SnSrK2Te4 (I-42m); HSE12s; calculated E_gap 1.8 eV
CuRhHfSi2 (I-4m2); PET-OMat-S (machine-learned potential); volume per atom 15 Å³ per atom
Al3RhTi2 (P3m1); r2SCAN; phonon resistivity ρph perpendicular to c at room temperature 27.46 μΩ-cm; e-ph resistivity at room temperature (I ∥ c) 228.8 μΩ-cm; λ 0.344; 300 K electron mean free path 6.003 nm
SnKSe2S (P-1); DD-r2SCANH; calculated E_gap 2.5 eV